Computed values

Ni₃Sn₂Sb₂ in C2/m, No. 12, +2% biaxial strain in the (100) plane, other dimensions held / PBEsol / density of electronic states g(E) within roughly 0.2 eV on either side of the Fermi level: 0.446 states/eV per atom / E_strain: 10.78 meV atom⁻¹ / mean in-plane stress σ∥ (positive = tensile): 4.685 GPa
ordered Al₀.₅In₀.₅P in P3̄m1, No. 164 / PBEsol+D3(BJ) / density of electronic states g(E) within roughly 0.2 eV on either side of the Fermi level: 0.401 states/eV per atom
CrSbS₃, 2D sheet / PBEsol / density of electronic states g(E) within roughly 0.2 eV on either side of the Fermi level: 0.436 states/eV per atom / spin polarisation of the electronic states near the Fermi level: 87.39 % / largest local magnetic moment (spin contribution): 2.712 μB
anti-CdI2-type Ti₂O, +1% biaxial strain in the (0001) plane / PBE / density of electronic states g(E) within roughly 0.2 eV on either side of the Fermi level: 0.365 states/eV per atom
HfTaNb₂N₄ in C2/m, No. 12, +2% uniaxial strain along [100] / PBE / density of electronic states g(E) within roughly 0.2 eV on either side of the Fermi level: 0.307 states/eV per atom / E_strain: 3.761 meV atom⁻¹ / uniaxial normal stress (compression negative): 5.552 GPa
Pt₃RhAl₄ in R3, No. 146 / PBEsol / density of electronic states g(E) within roughly 0.2 eV on either side of the Fermi level: 0.459 states/eV per atom
Li3Au in Fm-3m / r2SCAN / density of electronic states g(E) within roughly 0.2 eV on either side of the Fermi level: 0.301 states/eV per atom / mean magnitude of the group velocity on the Fermi surface: 7.808 10⁵ m/s / shear modulus (VRH average): 10.40 GPa / Young's modulus (Voigt–Reuss–Hill average): 28.50 GPa / elastic constant C11: 39.13 GPa / elastic constant C12: 35.52 GPa
rock-salt TaC in Fm3̄m, No. 225, -3% biaxial strain in the (001) plane / LDA / density of electronic states g(E) within roughly 0.2 eV on either side of the Fermi level: 0.289 states/eV per atom / mean magnitude of the group velocity on the Fermi surface: 10.12 10⁵ m/s / E_strain: 65.48 meV atom⁻¹ / mean in-plane stress σ∥ (positive = tensile): -33.50 GPa
PbSnPBi in R3m, No. 160, on the lattice of PbSnPSb / AM05+SOC / density of electronic states g(E) within roughly 0.2 eV on either side of the Fermi level: 0.439 states/eV per atom / mean magnitude of the group velocity on the Fermi surface: 5.892 10⁵ m/s
ordered W₀.₅Mo₀.₅S₃ in Amm2, No. 38, +4.5% biaxial strain in the (001) plane, other dimensions held / rVV10 (remark: doubtful) / density of electronic states g(E) within roughly 0.2 eV on either side of the Fermi level: 0.278 states/eV per atom
CSi₉ in Cm, No. 8, -1.2% uniaxial strain along [001] / PBE / density of electronic states g(E) within roughly 0.2 eV on either side of the Fermi level: 0.039 states/eV per atom / E_strain: 1.689 meV atom⁻¹ / uniaxial normal stress (compression negative): -2.478 GPa
fcc Cu / r2SCAN / density of electronic states g(E) within roughly 0.2 eV on either side of the Fermi level: 0.280 states/eV per atom / mean magnitude of the group velocity on the Fermi surface: 11.57 10⁵ m/s
NiSb₂ in Pnnm, No. 58, -1.5% biaxial strain in the (010) plane / LDA / density of electronic states g(E) within roughly 0.2 eV on either side of the Fermi level: 0.406 states/eV per atom / E_strain: 6.182 meV atom⁻¹ / mean in-plane stress σ∥ (positive = tensile): -3.309 GPa
YB₆ in Pm3̄m, No. 221 / r2SCAN / density of electronic states g(E) within roughly 0.2 eV on either side of the Fermi level: 0.117 states/eV per atom
Hf₂WTi₂C₅ in R3m, No. 160, +1.5% uniaxial strain along [1-100] / PBEsol / density of electronic states g(E) within roughly 0.2 eV on either side of the Fermi level: 0.241 states/eV per atom / E_strain: 3.533 meV atom⁻¹ / uniaxial normal stress (compression negative): 7.021 GPa
LaAl₄ in I4/mmm, No. 139 / LDA / density of electronic states g(E) within roughly 0.2 eV on either side of the Fermi level: 0.493 states/eV per atom